Calculated properties

Crystal; Symmetry; Case; Functional; Remark; Result
amorphous In2O3; -; "O atom (bonded to 3 In; 3.30 Å from the defect) at an O vacancy holding two H (charge +2; as one H on metal and a hydroxyl; the missing O was bonded to 3 In; nearest metals In at 2.2 Å, In at 2.3 Å, In at 2.4 Å, In at 3.2 Å and In at 3.2 Å)"; LAK on r2SCAN geometries; "such values missed their lab check; a learned potential made the glass"; electric quadrupole coupling constant C_Q of the O-17 nucleus 3.52 MHz
Ag-decorated Σ3 (111)[1-10] STGB of BCC W; -; solute coverage 1.44 atoms/nm²; DFT-PBEsol; the same calculation in r2SCAN missed its lab check; impurity segregation energy at its preferred segregation site, relative to its preferred site in bulk tungsten (negative if bound) -1.28 eV
monoclinic ZrO2; P21/c; Al on Zr's site next to Ga on Zr's site, charge -1, spin 1/2, about C1 symmetry, nucleus: Zr with 7 O at 2.03 to 2.29 Å, 2.23 Å from the atom with the most spin; PBEsol on HSE06 geometries; "this charge is never the stable one; the isotropic part is numerically unsure by about 3 MHz; the isotropic part lacks core polarization"; ⁹¹Zr Fermi contact term A_iso 5.62 MHz
MoSi₂ (molybdenum disilicide); No. 139; diffusion of interstitial P, phosphorus substitutes for and ejects a lattice silicon atom during migration, along [001], where diffusion is fastest; r2SCAN+rVV10 + harmonic transition-state theory on rescaled r2SCAN geometries and vibrations; "not checked against measurements; most of the impurity would be trapped at vacancies, so a measured diffusivity would be lower"; "log₁₀ D (D in m²/s) at 100 °C -23.9; log₁₀ D (D in m²/s) at 400 °C -15.9; log₁₀ D (D in m²/s) at 800 °C -12.2; diffusion activation energy Q (from the slope of the Arrhenius plot at 400 °C) 1.33 eV; base-10 logarithm of the Arrhenius prefactor for diffusion in m²/s at 400 °C -6.0"
wurtzite AlN; P63mc; Li on Al's site next to Li on Al's site, in its lowest form at each charge; DFT-HSE06; "the pair may not be bound; not checked against measurements"; "relaxation volume in charge state -2 with the Fermi level at the valence band maximum 7.8 Å^3; ΔV_rel (q = -2, EF = EC) -6.2 Å^3; biaxial strain coefficient of the formation energy ((001) plane, tensile strain positive) in charge state -2, Fermi energy at the valence-band maximum -407 meV/%; dE_f/dε for uniaxial stress ∥ [100] (ε > 0 in tension, q = -2, EF = E_VBM, min. over orientations) -165 meV/%; max. dE_f/dε over orientations (uniaxial stress ∥ [100], tensile ε > 0, q = -2, EF = E_VBM) -134 meV/%"
monoclinic HfO2; P21/c; Os on Hf's site, charge +1, spin 3/2, about C1 symmetry, nucleus: Os with 6 O at 1.89 to 2.05 Å, part of the defect and with the most spin; DFT-HSE06; -; "integrated spin magnetization in the atom's Voronoi volume 2.133 electrons; atomic s spin population ρs (PAW sphere) 0.117 electrons; p-orbital spin population in the atom's PAW sphere 0.018 electrons; integrated d spin density inside the atomic PAW sphere 2.128 electrons; f-electron spin density integrated over the atomic PAW sphere -0.016 electrons"
O_i point defect near the interface of a-HfO₂ on a-Al₂O₃; -; charge-dependent bonding (+2: 2 Hf + 1 O, -2: 3 Hf), 3.1 Å within a-HfO₂ from interface 1; DFT-HSE06; "one site in one model; the defect moves or rebonds away from this site"; "total spin moment in charge state 0 0.00 μB; O–O bond length, the shortest bond of the O atom, in charge state 0 1.462 Å; IAO charge on the oxygen atom (q = 0) -0.44 e"
amorphous oxide with a metal composition of In:Ga:Zn = 4:1:1; -; "O atom (bonded to 2 In and 1 Ga; 2.70 Å from the defect) at an O vacancy with one H 2.5 Å away (charge -1; as H on metal; the missing O was bonded to 4 In; the metals nearest to the vacant site are In at 1.9 Å, In at 2.0 Å, In at 2.0 Å, In at 2.4 Å and In at 3.7 Å)"; LAK on r2SCAN geometries; "such values missed their lab check; a learned potential made the glass; the structure isn't a minimum in HSE06; it may ionize in a larger cell; metals trap two of the electrons, and in HSE06 such forms are almost never as stable as charge +1; includes a lasting rearrangement of the glass"; electric quadrupole coupling constant C_Q of the O-17 nucleus 5.73 MHz
isolated Mo adatom at the B-type step (triangular microfacet) on Co(0001); -; -; RPBE; "the same calculation in r2SCAN+rVV10 missed its lab check on barriers; the search for paths was incomplete; a saddle lies slightly off the traced path"; "hopping activation energy on the upper side of the step, on the terrace 0.276 eV; diffusion barrier for hopping along the lower step edge 0.301 eV; step-descent barrier by hopping, from the upper step edge 0.757 eV; EES (hopping), descent saddle relative to terrace saddle 0.620 eV; step-down diffusion barrier via atomic exchange, relative to the upper-edge site 0.124 eV; step-edge (Ehrlich–Schwoebel) barrier for interlayer exchange, descent saddle minus terrace saddle -0.013 eV"
NHNH* → 2 NH* on Ir(100); -; -; RPBE//rev-vdW-DF2; -; "ETS − EIS, with the adsorbed reactant as initial state 0.55 eV; apparent activation barrier, referenced to the gas-phase reactant -1.70 eV"
nitrogen-containing SiO₂ on the ±(0001) surfaces of 4H-SiC; -; "C atom (bonded to 4 Si at 1.87 to 1.90 Å; 2.4 Å from the defect's centre; 3.3 Å into the 4H-SiC from the interface at the C face (000-1) of 4H-SiC) at interstitial H (charge 0; spin moment 1 μB; 2.1 Å into the 4H-SiC from the interface at the C face (000-1) of 4H-SiC) in a stack"; PBEsol ΔSCF on HSE06 geometries; "atoms' shifts narrowly missed their lab check; one small model of the interface; the mean of any spin-split line"; C 1s CLS vs. the mean BE inside defect-free 4H-SiC 0.06 eV
amorphous SnO2; -; one Ne atom; transition-state theory on r2SCAN+rVV10; "not checked against measurements; a learned potential made the glass; uncertain by an order of magnitude or more; a real film may be far more permeable"; "log10 P (P in mol m⁻¹ s⁻¹ Pa⁻¹, dilute gas, 25 °C, median of 5 cells) -60.3; log10 P (P in mol m⁻¹ s⁻¹ Pa⁻¹, dilute gas, 200 °C, median of 5 cells) -43.1; log10 P (P in mol m⁻¹ s⁻¹ Pa⁻¹, dilute gas, 400 °C, median of 5 cells) -34.4"
3C-silicon carbide; -; Cu-for-Si substitution (Cu_Si), 3C polytype, charge +1, spin 1, about C3v symmetry, nucleus: Si with 4 C at 1.87 to 1.89 Å, 3.11 Å from the atom with the most spin, mean of 6 alike; DFT-HSE06; -; "integrated spin magnetization in the atom's Voronoi volume 0.010 electrons; atomic s spin population ρs (PAW sphere) -0.002 electrons; p-orbital spin population in the atom's PAW sphere -0.002 electrons; integrated d spin density inside the atomic PAW sphere 0.009 electrons"
TiN (titanium nitride); No. 225; isolated 5.08 nm thick (100) slab, 24-layer slab; DFT-r2SCAN; not checked against measurements; "energy per atom relative to the bulk crystal at 0 K 0.034 eV/atom; excess energy normalized by the nominal surface area at 0 K 1.47 J/m^2"
amorphous InGaO_x (In/Ga = 1/2); -; "O atom (neighbours Ga at 1.85 Å (which has 4 O), Ga at 1.90 Å (5 O), In at 2.11 Å (5 O); 2.6 Å from the defect) at an O vacancy (charge +2; the missing O was bonded to 3 Ga; nearest metals Ga at 1.8 Å, Ga at 2.1 Å, Ga at 2.8 Å, In at 3.1 Å and Ga at 3.5 Å)"; r2SCAN ΔSCF; "not checked against measurements; a learned potential made the glass; without the cell's charged background, about 0.2 eV higher per unit of positive charge"; O 1s core-level binding energy shift relative to the O average in the defect-free film 0.26 eV
IrO2; P42/mnm; dissolved Zn, rich limits set by the pure elements or spontaneous vacancies, ignoring other compounds; DFT-r2SCAN; "not checked against measurements; this route is in doubt"; "activation energy for interstitial diffusion at equilibrium under Ir-rich conditions, referenced to the most stable site 2.83 eV; activation energy for interstitial diffusion at equilibrium under O-rich conditions, referenced to the most stable site 5.69 eV"